Calculated properties

1. CoPt2 (I4/mmm): DFT (PBEsol) average volume per atom 14 Å³ per atom
2. MgBi2O4 (C2/m), at 4.5 GPa: hybrid DFT (HSE06) maximum distance from O to its first-shell neighbors 2.321 angstrom, volume change -7.487 %